DFT results

Within DFT (PBEsol), Cd2HgZnS4 (space group Pm) (Pm order with 46% unlike pairs) is found to have a ΔE relative to the Pm ordered structure (62% unlike pairs) of -1.194 meV atom⁻¹.